We ran HSE06+D3 on CaTaO2N [P212121] and found that its calculated band gap is 2.80 eV. In experiments on CaTaO2N (Pnma), the optical gap is 2.4 eV (powder, diffuse reflectance onset). We ran r2SCAN meta-GGA on Nb2SnB3 [Cmmm] and found that its bulk modulus is 162 GPa. We ran r2SCAN meta-GGA on the (11-21) Ca10V6O25 surface [P-6] and found that its surface energy is 0.80 J/m². When Ba2SrO3 [Pnma] is calculated with HSE06 hybrid DFT, the calculated band gap is 3.65 eV. We ran r²SCAN (on a learned potential's structures, which DFT didn't relax again where its forces were small, with any size correction from that potential's own relaxations) on β-InGaO3 (ion: H, by: interstitial, directions: 1) and found that its migration barrier for interstitial H along the easiest path is 0.3 eV. We ran r2SCAN meta-GGA on Rb4Nb9O16 [Cm] and found that its net magnetic moment is 0.00 μB per atom. We ran r2SCAN meta-GGA on Li3VO4 [Pmn2_1] and found that its shear modulus is 36 GPa and its Young's modulus is 93 GPa. We ran r2SCAN meta-GGA on the (100) MgWO4 surface [P-1] and found that its ionization potential is 7.80 eV. We ran r²SCAN+rVV10 on SrLaInS4 [P2_1] and found that its shear modulus is 23 GPa and its Young's modulus is 58 GPa. We ran r2SCAN meta-GGA on Ni16CuSn3GePTeSe [I4mm] and found that its flatness of the equilibrium shape is 3.95, its share of the equilibrium shape on its main form of face is 64 %, its mean surface energy of the equilibrium shape is 0.79 J/m², its formation energy of a 5 nm particle is -0.111 eV per atom and its sphericity of the equilibrium shape is 0.69. When Ti8AlB18 [P6/mmm] is calculated with r2SCAN meta-GGA, the shear modulus is 257 GPa and the Young's modulus is 577 GPa. When Ni16AlSi7O32 [Cm] is calculated with r²SCAN+U, the density is 4.90 g/cm³ and the energy above competing phases is 17 meV/atom. When Li2GdSiN3 [C2/m] is calculated with r²SCAN+rVV10, the bulk modulus is 81 GPa. We ran r2SCAN meta-GGA on Sc7As3S6 [P-31m] and found that its formation energy is -1.95 eV per atom. We ran r²SCAN+rVV10 on Cs3Li2CuTe3 [P-1] and found that its density is 4.62 g/cm³, its energy above competing phases is 17 meV/atom and its cohesive energy is 2.99 eV/atom. We ran r2SCAN meta-GGA on VWGaB2 [Pmmn] and found that its bulk modulus is 253 GPa. We ran r2SCAN meta-GGA on Ca3MgBi2I2 [Cc] and found that its shear modulus is 14 GPa and its Young's modulus is 36 GPa. When the (201) surface of Zr2Mo2C3 [C2/m] is calculated with r2SCAN meta-GGA, the work function is 3.78 eV. We ran r2SCAN meta-GGA on Lu2CrO6 [Pc] and found that its volume is 12.3 Å³ per atom. When the (01-12) Mo5O12 surface [R-3c] (on: cation) is calculated with r²SCAN+U, the adsorption energy of CO on a metal or metalloid ion is -1.09 eV, the adsorption energy of H2O on a metal or metalloid ion is -1.50 eV and the adsorption energy of CO on a metal or metalloid ion less that of H2O is 0.41 eV. When Pb2HfSnO6 [R3] is calculated with HSE06 hybrid DFT (remark: with spin-orbit coupling), the energy above competing phases is 71 meV/atom. We ran r2SCAN meta-GGA on Hf2Ta2N5 [C2/m] and found that its formation energy is -1.54 eV per atom. When a neutral N vacancy (V_N) in GdWN3 [Pna2_1] is calculated with r2SCAN meta-GGA, the change of the net moment by a vacancy is 0.10 μB. When ZrTe2O8 [C2/c] is calculated with r2SCAN meta-GGA, the bulk modulus is 91 GPa.